Relaxed structures from a DFT study of these cases:
- a Si dangling bond (backed by three Si) with added S near the interface of SiO2 on Si0.75Ge0.25(001) strained to Si
- a Si dangling bond (backed by three Si) near the interface of SiO2 on Si0.75Ge0.25(001) strained to Si

They can include metastable forms and reference structures, such as a clean host or a free molecule. Learned potentials proposed many of the starting structures, and made any amorphous part.

A periodic cell (Ge20H5O69SSi113, charge +1), relaxed in r2SCAN:
208
Lattice="10.8886 0 0 0 10.8886 0 0.5327 0.1803 30.2467" pbc="T T T"
O 2.761 8.22 0.112
O 8.292 2.655 0.219
H 2.339 2.573 0.47
Si 1.648 7.102 0.59
Si 3.89 9.32 0.604
Si 4.534 4.265 0.699
Si 9.334 9.251 0.688
Si 1.479 1.42 0.755
Si 7.248 1.509 0.781
Si 9.371 3.748 0.82
Si 6.773 6.643 0.827
Si 2.814 5.442 1.857
Si 0.056 8.113 1.99
Si 5.397 8.104 1.995
Si 2.766 10.836 2.019
Si 10.878 2.557 2.126
Si 5.657 2.71 2.056
Si 8.187 5.306 2.108
Si 8.255 10.788 2.112
Si 4.16 1.344 3.323
Si 1.468 4.012 3.274
Si 4.086 6.742 3.385
Si 9.589 6.748 3.359
Si 6.83 9.427 3.369
Si 1.407 9.47 3.39
Si 9.584 1.226 3.52
Si 6.915 3.987 3.543
Si 2.826 2.711 4.706
Ge 10.965 5.342 4.719
Si 8.242 8.118 4.735
Ge 5.472 10.82 4.75
Ge 5.465 5.383 4.8
Si 2.767 8.117 4.752
Si 8.273 2.629 4.858
Ge 10.966 10.773 4.857
Ge 1.478 1.347 6.158
Ge 6.871 1.288 6.208
Si 4.118 4.013 6.187
Si 9.624 3.997 6.187
Ge 1.431 6.752 6.165
Ge 6.894 6.777 6.174
Si 9.557 9.424 6.203
Si 4.11 9.454 6.158
Si 8.265 5.369 7.533
Si 5.494 8.142 7.545
Si 2.805 10.832 7.544
Si 5.495 2.683 7.555
Si 10.976 2.672 7.57
Si 2.796 5.381 7.565
Si 10.933 8.098 7.557
Si 8.242 10.804 7.584
Si 4.135 1.329 8.895
Si 9.592 1.316 8.925
Si 1.459 4.009 8.925
Si 6.902 4.02 8.899
Si 9.592 6.736 8.908
Si 4.147 6.776 8.914
Si 1.432 9.464 8.89
Si 6.863 9.467 8.928
Si 8.242 8.102 10.249
Si 2.836 2.688 10.295
Si 8.257 2.696 10.299
Ge 5.527 5.386 10.288
Ge 10.954 5.355 10.29
Si 2.804 8.155 10.281
Ge 10.954 10.812 10.303
Ge 5.479 10.861 10.287
Ge 1.485 1.322 11.697
Ge 6.849 1.373 11.709
Si 4.177 4.025 11.703
Si 9.606 4.017 11.718
Ge 1.47 6.75 11.679
Ge 6.922 6.775 11.716
Si 9.551 9.428 11.653
Si 4.117 9.52 11.695
Si 10.896 8.063 13.011
Si 5.512 8.194 13.009
Si 8.182 10.785 12.991
Si 10.994 2.678 13.061
Si 2.873 5.397 13.072
Si 8.29 5.386 13.112
Si 2.817 10.86 13.147
Si 5.502 2.745 13.167
Si 9.556 1.252 14.26
Si 1.375 9.388 14.322
Si 1.514 4.027 14.409
Si 4.225 6.848 14.382
Si 6.839 9.495 14.434
Si 6.934 4.097 14.521
Si 9.609 6.765 14.503
Si 4.151 1.384 14.558
Si 10.864 10.725 15.586
Si 8.335 2.619 15.717
Si 2.765 8.124 15.706
Ge 11.056 5.386 15.824
Si 8.249 8.202 15.8
Si 3.007 2.955 15.928
Ge 5.739 5.718 15.851
Ge 5.543 10.891 15.912
O 1.054 0.879 16.253
Si 10.049 3.588 16.983
Si 4.178 4.579 17.087
Si 1.781 6.547 17.135
Si 3.912 9.588 17.09
Si 9.392 9.74 17.104
Si 7.261 1.135 17.172
Si 0.797 1.986 17.41
O 2.304 2.6 17.427
Ge 6.915 7.168 17.489
O 2.991 5.572 17.658
O 8.334 10.878 17.66
H 2.981 10.51 17.797
O 4.985 3.944 18.35
H 9.639 3.944 18.354
O 9.967 8.951 18.423
O 6.771 1.985 18.478
O 1.081 7.198 18.451
Si 5.317 8.557 18.592
O 11.208 1.181 18.726
Si 6.299 3.401 19.108
O 7.528 4.468 19.111
O 9.569 6.404 19.191
Si 10.607 7.661 19.179
Si 7.986 6.018 19.362
O 5.913 9.861 19.416
O 4.755 7.528 19.752
Si 10.939 1.232 20.312
O 5.847 3.163 20.627
O 9.346 1.173 20.655
O 11.009 8.139 20.672
O 0.694 2.6 20.855
O 7.707 6.319 20.947
Si 5.643 10.424 20.916
O 0.726 10.78 20.932
O 4.678 0.824 20.991
O 3.267 2.976 21.293
Si 4.548 7.7 21.354
Si 4.736 2.365 21.48
O 7.062 10.863 21.523
O 1.6 4.976 21.6
Si 10.959 9.46 21.605
O 3.022 7.295 21.698
O 4.909 9.234 21.746
Si 8.604 0.285 21.8
Si 1.772 3.357 21.78
O 9.396 9.767 21.925
O 5.505 6.727 22.21
Si 7.001 6.163 22.399
Si 2.325 6.091 22.517
O 6.957 4.627 22.927
O 5.259 2.521 23.009
O 0.87 9.192 22.977
O 8.698 1.098 23.186
O 1.456 2.869 23.289
O 3.482 5.294 23.332
O 7.727 7.064 23.54
O 1.321 6.691 23.626
Si 6.198 3.532 23.857
H 1.83 3.34 24.038
Si 0.713 8.093 24.142
O 10.052 7.856 24.447
Si 8.152 1.31 24.675
O 7.234 2.642 24.723
O 5.271 4.322 24.931
Si 3.93 5.208 24.867
Si 8.616 7.314 24.863
O 7.297 10.886 25.14
O 4.202 6.657 25.519
O 1.448 8.6 25.474
O 9.452 1.553 25.609
O 2.683 4.486 25.611
O 8.76 5.888 25.643
O 8.004 8.427 25.882
O 5.508 8.923 25.881
H 2.99 10.581 25.86
Si 6.952 9.639 26.111
O 0.891 2.765 26.368
Si 2.268 9.497 26.533
Si 4.647 7.757 26.608
Si 10.249 2.342 26.757
Si 2.14 3.656 26.875
O 9.424 3.703 27.101
Si 9.128 5.296 27.093
O 3.345 8.478 27.246
O 3.381 2.783 27.433
O 1.239 10.144 27.604
O 6.922 10.236 27.625
O 5.635 4.289 27.674
O 10.429 6.072 27.68
O 5.525 6.963 27.764
O 10.388 1.308 27.995
O 5.503 1.571 28.084
O 1.724 4.643 28.074
O 7.856 5.6 28.066
Si 4.775 2.999 28.199
Si 6.277 5.635 28.288
Si 6.181 0.244 28.738
Si 11.372 0.206 28.661
Si 0.606 5.558 28.785
O 1.581 0.985 29.547
O 1.391 6.769 29.498
O 5.084 10.229 29.536
O 10.483 10.168 29.63
O 4.557 3.5 29.727
O 7.282 0.816 29.756
O 10.692 4.647 29.845
S 8.538 8.05 29.809
O 6.168 5.657 30.033

A periodic cell (Ge20H5O69SSi113, net moment 1 μB), relaxed in r2SCAN:
208
Lattice="10.8886 0 0 0 10.8886 0 0.5327 0.1803 30.2467" pbc="T T T"
O 2.825 8.195 0.139
O 8.339 2.702 0.241
Si 4.426 4.125 0.622
Si 1.663 7.098 0.571
Si 3.957 9.312 0.596
Si 1.338 1.359 0.739
Si 7.249 1.565 0.741
Si 9.441 3.776 0.833
Si 7.526 7.479 0.785
Si 9.228 9.179 0.839
Si 2.82 5.416 1.836
Si 2.856 0.049 1.976
Si 8.319 5.523 1.98
Si 0.154 8.213 1.995
Si 5.571 8.214 1.986
Si 5.705 2.786 2.051
Si 8.288 10.89 2.131
Si 10.913 2.601 2.213
Si 4.238 1.418 3.325
Si 1.502 4.076 3.312
Si 4.198 6.776 3.271
Si 7.015 4.152 3.412
Si 9.713 6.818 3.366
Si 1.514 9.563 3.358
Si 6.857 9.566 3.422
Si 9.592 1.302 3.563
Si 2.882 2.767 4.714
Si 2.885 8.18 4.689
Si 8.309 8.197 4.717
Ge 5.511 0.039 4.811
Si 8.306 2.773 4.832
Ge 0.145 5.415 4.766
Ge 5.538 5.45 4.753
Ge 0.134 10.824 4.845
Ge 1.535 6.838 6.142
Ge 6.951 6.847 6.147
Ge 1.526 1.401 6.152
Ge 6.93 1.413 6.207
Si 4.195 4.082 6.163
Si 9.673 4.077 6.2
Si 4.168 9.509 6.16
Si 9.62 9.483 6.199
Si 8.307 5.443 7.539
Si 5.556 8.199 7.544
Si 11.007 8.158 7.549
Si 2.846 10.881 7.547
Si 0.136 2.73 7.571
Si 5.543 2.764 7.572
Si 2.873 5.45 7.553
Si 8.301 10.888 7.564
Si 4.183 1.386 8.888
Si 9.645 1.375 8.929
Si 1.52 4.072 8.907
Si 6.952 4.091 8.912
Si 4.209 6.835 8.919
Si 9.653 6.8 8.899
Si 1.481 9.519 8.9
Si 6.924 9.537 8.911
Si 8.298 8.166 10.241
Si 2.883 2.742 10.291
Si 8.302 2.75 10.304
Ge 5.575 5.444 10.306
Ge 11.005 5.405 10.284
Si 2.853 8.203 10.288
Ge 5.526 10.912 10.282
Ge 10.998 10.864 10.312
Ge 1.534 1.374 11.696
Ge 6.891 1.42 11.711
Si 4.221 4.072 11.708
Si 9.658 4.066 11.717
Ge 1.515 6.793 11.683
Ge 6.978 6.834 11.713
Si 9.597 9.477 11.661
Si 4.166 9.569 11.695
Si 10.936 8.101 13.018
Si 5.555 8.237 13.012
Si 8.22 10.826 12.997
Si 11.037 2.719 13.064
Si 2.91 5.433 13.082
Si 8.335 5.432 13.111
Si 2.859 10.905 13.148
Si 5.539 2.784 13.174
Si 9.6 1.289 14.261
Si 1.418 9.428 14.322
Si 1.554 4.058 14.422
Si 4.266 6.886 14.384
Si 6.878 9.53 14.44
Si 6.977 4.135 14.518
Si 9.647 6.8 14.513
Si 4.186 1.421 14.57
Si 10.896 10.752 15.589
Si 8.374 2.651 15.717
Si 2.8 8.157 15.708
Ge 11.088 5.409 15.834
Si 8.272 8.223 15.814
Ge 5.769 5.742 15.854
Ge 5.577 10.917 15.916
Si 3.029 2.975 15.953
O 1.079 0.905 16.269
Si 10.079 3.612 17
Si 4.207 4.604 17.094
Si 1.812 6.576 17.134
Si 3.948 9.614 17.098
Si 9.421 9.76 17.107
Si 7.296 1.16 17.163
Si 0.817 1.997 17.44
O 2.323 2.618 17.452
Ge 6.935 7.184 17.506
O 3.025 5.606 17.658
O 8.367 10.904 17.658
H 3.016 10.54 17.8
O 5.013 3.979 18.362
H 9.65 3.974 18.363
O 1.104 7.221 18.448
O 9.992 8.968 18.426
O 6.796 2.01 18.462
Si 5.325 8.563 18.613
O 11.215 1.166 18.737
Si 6.313 3.406 19.124
O 7.54 4.476 19.154
O 9.588 6.413 19.177
Si 10.627 7.671 19.177
Si 8.006 6.029 19.379
O 5.914 9.857 19.455
O 4.738 7.526 19.749
Si 10.924 1.214 20.325
O 5.839 3.107 20.62
O 9.33 1.15 20.663
O 11.023 8.13 20.673
O 0.666 2.593 20.848
O 4.649 0.785 21.045
O 7.741 6.351 20.959
Si 5.633 10.399 20.963
O 0.709 10.766 20.962
O 3.249 2.957 21.237
Si 4.547 7.653 21.361
Si 4.71 2.344 21.485
O 1.571 4.956 21.581
Si 10.939 9.438 21.624
O 7.045 10.869 21.56
O 3.023 7.251 21.711
Si 8.596 0.264 21.819
Si 1.764 3.339 21.763
O 4.928 9.179 21.776
O 9.367 9.731 21.897
O 5.499 6.639 22.171
Si 7.007 6.113 22.394
Si 2.309 6.047 22.524
O 7.008 4.55 22.838
O 5.206 2.548 23.014
O 0.813 9.152 23.007
O 8.729 1.051 23.213
O 1.473 2.821 23.263
O 3.435 5.19 23.312
O 1.314 6.659 23.631
O 7.668 6.98 23.586
Si 6.215 3.529 23.829
H 1.942 3.199 24.012
Si 0.652 8.032 24.162
O 9.997 7.734 24.422
Si 8.088 1.231 24.679
O 7.217 2.597 24.685
O 5.361 4.429 24.869
Si 3.91 5.129 24.85
Si 8.56 7.244 24.912
O 7.167 10.818 25.025
O 3.977 6.629 25.436
O 1.328 8.558 25.51
O 2.792 4.185 25.559
O 9.33 1.403 25.7
O 8.696 5.854 25.743
O 7.954 8.429 25.838
O 5.43 8.837 25.883
H 2.764 10.59 25.996
Si 6.859 9.601 26.067
O 0.783 2.666 26.315
Si 4.515 7.669 26.563
Si 2.118 9.429 26.618
Si 10.178 2.22 26.802
Si 2.024 3.562 26.836
O 9.402 3.603 27.123
Si 8.939 5.158 27.187
O 3.25 8.426 27.24
O 6.888 10.31 27.525
O 5.326 6.77 27.63
O 3.042 2.61 27.652
O 5.167 4.176 27.65
O 1.073 9.946 27.741
O 1.577 4.791 27.776
O 10.129 5.997 27.935
O 5.327 1.468 27.97
O 7.534 5.133 27.965
O 10.364 1.206 28.057
Si 4.521 2.83 28.268
Si 5.991 5.449 28.288
Si 6.146 0.261 28.682
Si 0.549 5.535 28.771
Si 11.102 10.837 28.778
S 7.688 7.849 29.061
O 1.362 6.739 29.498
O 10.046 9.887 29.548
O 5.117 10.201 29.512
O 7.213 0.952 29.683
O 1.194 0.506 29.927
O 4.464 3.092 29.87
O 10.933 4.464 29.87
O 5.732 5.387 29.903
H 2.41 2.658 30.213

A periodic cell (Ge20H5O69SSi113, charge +1, net moment 2 μB), relaxed in r2SCAN:
208
Lattice="10.8886 0 0 0 10.8886 0 0.5327 0.1803 30.2467" pbc="T T T"
O 2.776 8.159 0.132
O 8.276 2.669 0.226
Si 4.329 4.051 0.504
Si 1.638 7.054 0.585
Si 3.907 9.265 0.604
Si 7.202 1.523 0.728
Si 9.508 9.382 0.726
Si 1.529 1.477 0.838
Si 9.383 3.734 0.816
Si 7.077 6.934 0.846
H 2.39 2.668 0.928
Si 2.771 5.339 1.816
Si 5.592 2.708 1.992
Si 0.104 8.112 2.034
Si 5.47 8.125 1.99
Si 2.786 10.801 2.021
Si 8.261 5.378 2.073
Si 8.242 10.817 2.09
Si 10.848 2.548 2.173
Si 4.175 1.331 3.313
Si 1.434 4.017 3.301
Si 4.109 6.696 3.285
Si 6.899 4.026 3.427
Si 9.637 6.744 3.387
Si 1.442 9.462 3.407
Si 6.828 9.464 3.373
Si 9.541 1.229 3.53
Si 2.825 2.702 4.698
Si 2.826 8.091 4.725
Si 8.251 8.128 4.726
Si 8.243 2.682 4.825
Ge 0.105 5.358 4.775
Ge 5.472 5.383 4.761
Ge 5.492 10.853 4.776
Ge 10.96 10.772 4.852
Ge 1.475 1.346 6.147
Ge 6.893 6.779 6.147
Si 4.136 9.451 6.143
Ge 6.881 1.331 6.209
Si 4.132 4.015 6.161
Si 9.614 4.011 6.18
Ge 1.479 6.766 6.173
Si 9.564 9.425 6.199
Si 8.261 5.381 7.536
Si 5.509 8.142 7.547
Si 2.81 10.825 7.536
Si 5.498 2.704 7.568
Si 10.972 2.676 7.567
Si 2.827 5.382 7.573
Si 10.956 8.106 7.56
Si 8.253 10.824 7.58
Si 4.136 1.333 8.883
Si 9.6 1.323 8.927
Si 1.467 4.013 8.912
Si 6.905 4.036 8.906
Si 9.601 6.745 8.898
Si 4.165 6.781 8.92
Si 1.442 9.472 8.894
Si 6.876 9.478 8.918
Si 2.84 2.691 10.298
Si 8.261 2.705 10.308
Ge 5.539 5.398 10.311
Ge 10.963 5.361 10.292
Si 8.255 8.114 10.252
Si 2.814 8.157 10.292
Ge 10.965 10.821 10.315
Ge 5.484 10.868 10.288
Ge 1.492 1.331 11.705
Ge 6.849 1.381 11.712
Si 4.18 4.031 11.706
Si 9.614 4.025 11.72
Ge 1.476 6.753 11.684
Ge 6.935 6.79 11.723
Si 9.561 9.436 11.659
Si 4.125 9.529 11.697
Si 10.904 8.069 13.023
Si 5.519 8.206 13.022
Si 8.187 10.793 12.998
Si 11 2.687 13.074
Si 2.875 5.399 13.086
Si 8.301 5.395 13.124
Si 5.504 2.753 13.179
Si 2.824 10.869 13.159
Si 9.56 1.261 14.266
Si 1.382 9.397 14.331
Si 1.516 4.033 14.426
Si 4.228 6.857 14.388
Si 6.846 9.505 14.443
Si 6.939 4.107 14.528
Si 9.617 6.771 14.515
Si 4.151 1.394 14.571
Si 10.866 10.732 15.597
Si 8.342 2.628 15.727
Si 2.77 8.132 15.72
Ge 11.06 5.391 15.846
Si 8.255 8.207 15.811
Ge 5.741 5.73 15.86
Ge 5.549 10.902 15.92
Si 3.001 2.956 15.954
O 1.048 0.891 16.265
Si 10.049 3.593 17.004
Si 4.178 4.588 17.096
Si 3.921 9.599 17.097
Si 9.396 9.745 17.118
Si 7.266 1.144 17.181
Si 1.784 6.559 17.155
Si 0.79 1.981 17.44
O 2.298 2.599 17.45
Ge 6.923 7.176 17.498
O 2.995 5.583 17.669
O 8.336 10.884 17.665
H 2.987 10.523 17.799
O 4.993 3.953 18.348
H 9.627 3.953 18.369
O 9.972 8.958 18.433
O 6.779 1.997 18.482
O 1.085 7.211 18.469
Si 5.331 8.577 18.601
O 11.188 1.158 18.741
Si 6.301 3.409 19.12
O 7.528 4.478 19.126
O 9.572 6.413 19.196
Si 10.61 7.671 19.2
Si 7.989 6.027 19.378
O 5.914 9.886 19.424
O 4.772 7.538 19.744
Si 10.914 1.237 20.332
O 5.829 3.159 20.625
O 9.322 1.188 20.684
O 11.004 8.15 20.691
O 0.67 2.623 20.822
Si 5.62 10.447 20.925
O 4.636 0.834 20.982
O 7.708 6.34 20.954
O 0.694 10.791 20.976
O 3.236 3.009 21.243
Si 4.546 7.706 21.347
Si 4.693 2.379 21.468
O 7.027 10.91 21.542
O 1.541 5.01 21.582
Si 10.921 9.464 21.638
O 3.013 7.304 21.655
O 4.898 9.242 21.741
Si 8.577 0.292 21.825
Si 1.744 3.389 21.75
O 9.347 9.758 21.906
O 5.498 6.729 22.199
Si 6.988 6.15 22.401
Si 2.317 6.107 22.489
O 6.954 4.597 22.873
O 5.204 2.536 22.998
O 0.794 9.195 23.028
O 8.698 1.063 23.231
O 1.439 2.876 23.25
O 3.476 5.253 23.234
O 7.695 7.021 23.569
O 1.404 6.734 23.658
Si 6.176 3.534 23.83
H 1.8 3.347 24.006
Si 0.686 8.079 24.189
O 10.049 7.691 24.441
Si 8.093 1.282 24.703
O 7.192 2.626 24.697
Si 3.897 5.211 24.783
O 5.273 4.384 24.873
Si 8.589 7.252 24.895
O 7.216 10.867 25.139
O 4.085 6.691 25.383
O 2.66 4.456 25.506
O 1.316 8.653 25.552
O 9.352 1.498 25.697
O 8.65 5.853 25.725
H 3.002 10.536 25.751
O 8.036 8.437 25.858
O 5.513 8.851 25.859
Si 6.934 9.595 26.104
O 0.758 2.851 26.248
Si 4.598 7.695 26.539
Si 2.277 9.523 26.524
Si 10.185 2.35 26.773
Si 2.057 3.66 26.766
O 9.312 3.66 27.162
Si 8.972 5.245 27.186
O 3.33 8.463 27.2
O 3.216 2.67 27.292
O 5.475 4.083 27.549
O 5.408 6.791 27.631
O 6.932 10.154 27.631
O 1.405 10.279 27.669
O 10.269 6.024 27.795
O 5.351 1.372 27.887
O 1.684 4.701 27.94
O 10.489 1.365 28.026
Si 4.619 2.798 28.073
O 7.665 5.473 28.121
Si 6.055 5.435 28.245
Si 6.135 0.193 28.68
Si 0.692 0.388 28.712
Si 0.573 5.526 28.77
O 1.782 1.302 29.506
O 1.352 6.741 29.5
O 5.095 10.168 29.539
O 4.383 3.106 29.647
O 7.187 0.922 29.663
O 5.667 5.345 29.834
S 8.788 8.298 29.772
O 10.805 4.525 29.853
O 10.849 10.413 29.854

A periodic cell (Ge20H5O69SSi113, charge -1), relaxed in r2SCAN:
208
Lattice="10.8886 0 0 0 10.8886 0 0.5327 0.1803 30.2467" pbc="T T T"
H 1.909 2.602 0.08
O 2.692 8.278 0.098
O 8.31 2.682 0.195
Si 4.413 4.038 0.625
Si 1.65 7.104 0.617
Si 3.715 9.469 0.636
Si 7.242 1.543 0.747
Si 1.32 1.454 0.778
Si 9.431 3.721 0.827
Si 9.441 9.177 0.768
Si 7.931 7.523 1.198
Si 2.816 5.373 1.808
Si 5.365 8.335 1.861
Si 2.752 0.151 2.039
Si 8.426 5.449 2.013
Si 8.346 10.837 2.036
Si 5.713 2.757 2.075
Si 0.202 8.196 2.089
Si 10.867 2.594 2.231
Si 4.189 6.764 3.216
Si 6.957 9.386 3.238
Si 1.51 4.041 3.312
Si 4.258 1.4 3.361
Si 7.031 4.147 3.421
Si 9.745 6.785 3.423
Si 1.525 9.576 3.43
Si 9.566 1.252 3.554
Si 2.896 2.751 4.713
Ge 5.544 5.462 4.723
Si 8.32 8.145 4.71
Si 2.927 8.169 4.681
Ge 5.606 10.829 4.697
Si 8.305 2.742 4.819
Ge 0.197 5.39 4.782
Ge 0.107 10.814 4.875
Ge 1.57 6.831 6.146
Si 4.223 9.507 6.129
Ge 1.528 1.393 6.156
Ge 6.919 1.373 6.175
Si 4.203 4.086 6.151
Si 9.686 4.05 6.187
Ge 6.954 6.834 6.155
Si 9.596 9.458 6.212
Si 5.552 2.743 7.538
Si 8.315 5.415 7.519
Si 11.017 8.143 7.533
Si 5.564 8.19 7.538
Si 2.873 10.86 7.51
Si 0.142 2.721 7.57
Si 2.894 5.445 7.555
Si 8.297 10.884 7.558
Si 4.188 1.376 8.867
Si 9.648 1.365 8.92
Si 1.528 4.067 8.9
Si 6.959 4.066 8.891
Si 4.223 6.83 8.919
Si 9.659 6.782 8.881
Si 1.498 9.508 8.876
Si 6.931 9.527 8.906
Si 8.309 8.154 10.226
Si 2.89 2.731 10.274
Si 8.307 2.739 10.295
Ge 5.589 5.428 10.29
Ge 11.009 5.396 10.274
Si 2.859 8.196 10.278
Ge 11.009 10.85 10.29
Ge 5.528 10.905 10.269
Si 9.608 9.468 11.647
Ge 1.538 1.364 11.681
Ge 6.895 1.409 11.704
Si 4.228 4.063 11.694
Si 9.66 4.059 11.709
Ge 1.518 6.788 11.675
Ge 6.985 6.823 11.702
Si 4.17 9.565 11.687
Si 10.941 8.098 13.012
Si 5.56 8.23 12.999
Si 8.229 10.816 12.986
Si 11.042 2.711 13.05
Si 2.915 5.425 13.068
Si 8.34 5.425 13.103
Si 2.861 10.9 13.14
Si 5.539 2.776 13.165
Si 9.607 1.282 14.253
Si 1.419 9.427 14.32
Si 1.557 4.051 14.411
Si 4.268 6.882 14.373
Si 6.881 9.522 14.43
Si 6.978 4.129 14.506
Si 9.648 6.797 14.503
Si 4.184 1.417 14.566
Si 10.894 10.745 15.59
Si 8.373 2.644 15.703
Si 2.803 8.153 15.703
Ge 11.091 5.407 15.819
Ge 5.767 5.733 15.844
Si 8.269 8.213 15.809
Ge 5.581 10.914 15.907
Si 3.021 2.967 15.954
O 1.068 0.883 16.308
Si 10.071 3.617 16.983
Si 4.204 4.599 17.085
Si 1.812 6.57 17.126
Si 3.954 9.609 17.092
Si 9.414 9.752 17.099
Si 7.298 1.159 17.156
Si 0.8 2.004 17.447
O 2.31 2.619 17.457
Ge 6.931 7.176 17.505
O 3.026 5.603 17.659
O 8.367 10.901 17.661
H 3.026 10.533 17.803
H 9.638 3.983 18.345
O 5.014 3.979 18.357
O 1.098 7.209 18.445
O 9.989 8.965 18.424
O 6.804 2.012 18.46
Si 5.329 8.561 18.61
O 11.18 1.208 18.763
Si 6.313 3.407 19.117
O 7.538 4.478 19.175
O 9.582 6.415 19.198
Si 10.624 7.669 19.172
Si 7.997 6.035 19.391
O 5.919 9.853 19.462
O 4.738 7.53 19.756
Si 10.895 1.236 20.35
O 5.828 3.108 20.613
O 9.307 1.176 20.72
O 11.029 8.134 20.667
O 0.644 2.605 20.891
O 4.628 0.791 21.024
O 7.734 6.355 20.978
Si 5.617 10.407 20.959
O 0.682 10.778 20.965
O 3.233 2.969 21.231
Si 4.538 7.666 21.364
Si 4.692 2.349 21.468
O 1.559 4.97 21.6
Si 10.918 9.441 21.613
O 7.017 10.886 21.58
O 3.012 7.266 21.711
Si 8.572 0.253 21.848
Si 1.757 3.353 21.783
O 4.905 9.195 21.777
O 9.338 9.715 21.868
O 5.492 6.664 22.188
Si 6.996 6.126 22.412
Si 2.296 6.07 22.532
O 6.983 4.56 22.853
O 5.184 2.546 23
O 0.781 9.17 23.006
O 8.708 0.969 23.279
O 1.492 2.839 23.288
O 3.428 5.225 23.322
O 1.297 6.684 23.634
O 7.655 6.987 23.614
Si 6.188 3.521 23.824
H 1.935 3.245 24.041
Si 0.635 8.057 24.169
O 9.98 7.759 24.441
Si 8.074 1.229 24.738
O 7.184 2.58 24.672
O 5.327 4.406 24.869
Si 3.892 5.137 24.861
Si 8.553 7.246 24.941
O 7.179 10.829 25.183
O 3.993 6.616 25.483
O 1.324 8.589 25.507
O 2.744 4.226 25.555
O 9.321 1.488 25.725
O 8.706 5.847 25.751
H 2.9 10.541 25.835
O 7.96 8.403 25.915
O 5.441 8.809 25.89
Si 6.856 9.569 26.168
O 0.733 2.765 26.381
Si 4.519 7.668 26.603
Si 2.181 9.482 26.552
Si 10.132 2.296 26.861
Si 2.019 3.615 26.868
O 9.304 3.65 27.203
Si 8.939 5.232 27.236
O 3.25 8.449 27.234
O 3.08 2.651 27.606
O 5.279 4.146 27.61
O 1.188 10.16 27.622
O 5.329 6.797 27.701
O 6.823 10.155 27.677
O 1.618 4.843 27.826
O 5.366 1.447 27.858
O 10.163 6.051 27.934
O 10.324 1.253 28.082
O 7.574 5.43 28.064
Si 4.574 2.807 28.215
Si 5.984 5.444 28.315
Si 6.062 0.25 28.726
Si 11.187 10.923 28.735
Si 0.547 5.55 28.816
O 10.227 9.836 29.447
O 4.897 10.366 29.545
O 1.323 6.753 29.557
O 7.138 0.954 29.697
O 4.514 3.016 29.817
O 10.898 4.428 29.836
O 1.253 0.638 29.872
O 5.718 5.298 29.903
S 6.79 8.047 30.201
